r2SCAN+rVV10 gives Cd4TeSe3 (space group R3m, #160) a √⟨u²⟩ per Cartesian component for Cd at 298 K of 0.159 Å, a √⟨u²⟩ per Cartesian component for Te at 298 K of 0.152 Å and a √⟨u²⟩ per Cartesian component for Se at 298 K of 0.136 Å.

r2SCAN predicts that MgZnS2 (space group Cm, #8) has a √⟨u²⟩ per Cartesian component for Mg at 298 K of 0.109 Å, a √⟨u²⟩ per Cartesian component for Zn at 298 K of 0.109 Å and a √⟨u²⟩ per Cartesian component for S at 298 K of 0.099 Å.

r2SCAN gives Cu2CdSiSe3S (space group Cm, #8) a √⟨u²⟩ per Cartesian component for Cu at 298 K of 0.134 Å, a √⟨u²⟩ per Cartesian component for Cd at 298 K of 0.128 Å, a √⟨u²⟩ per Cartesian component for Si at 298 K of 0.089 Å, a √⟨u²⟩ per Cartesian component for Se at 298 K of 0.100 Å and a √⟨u²⟩ per Cartesian component for S at 298 K of 0.100 Å.

r2SCAN predicts that ZnSiAs2 (zinc silicon arsenide) (space group R3m, #160) has a √⟨u²⟩ per Cartesian component for Zn at 298 K of 0.116 Å, a √⟨u²⟩ per Cartesian component for Si at 298 K of 0.093 Å and a √⟨u²⟩ per Cartesian component for As at 298 K of 0.096 Å.

r2SCAN gives Ag4HgGe2S7 (space group Cc, #9) a √⟨u²⟩ per Cartesian component for Ag at 298 K of 0.201 Å, a √⟨u²⟩ per Cartesian component for Hg at 298 K of 0.199 Å, a √⟨u²⟩ per Cartesian component for Ge at 298 K of 0.110 Å and a √⟨u²⟩ per Cartesian component for S at 298 K of 0.137 Å.

r2SCAN predicts that Cu2InAlSe2S2 (space group P1, #1) has a √⟨u²⟩ per Cartesian component for Cu at 298 K of 0.130 Å, a √⟨u²⟩ per Cartesian component for In at 298 K of 0.104 Å, a √⟨u²⟩ per Cartesian component for Al at 298 K of 0.096 Å, a √⟨u²⟩ per Cartesian component for Se at 298 K of 0.097 Å and a √⟨u²⟩ per Cartesian component for S at 298 K of 0.097 Å.

r2SCAN+rVV10 gives AuSO4 (gold(II) sulfate) (space group P-1, #2) a √⟨u²⟩ per Cartesian component for Au at 298 K of 0.129 Å, a √⟨u²⟩ per Cartesian component for S at 298 K of 0.124 Å and a √⟨u²⟩ per Cartesian component for O at 298 K of 0.151 Å.

r2SCAN predicts that Y2VO4(AsO4) (space group I-4m2, #119) has a √⟨u²⟩ per Cartesian component for Y at 298 K of 0.066 Å, a √⟨u²⟩ per Cartesian component for V at 298 K of 0.064 Å, a √⟨u²⟩ per Cartesian component for As at 298 K of 0.064 Å and a √⟨u²⟩ per Cartesian component for O at 298 K of 0.092 Å.